Calculated properties

Formula & System & Method & Remark & NQCC C_Q for ¹⁷O [MHz] \\
\hline
low-density amorphous InGaZnO$_{4}$ (5.53 g/cm³) & O atom (bonded to 1 In and 3 Zn at 1.91 to 2.14 Å), defect-free, quenched sample 1 & r2SCAN with semicore states & such values missed their lab check; a learned potential made the glass; the sign means little, as η is near 1 & 2.44 \\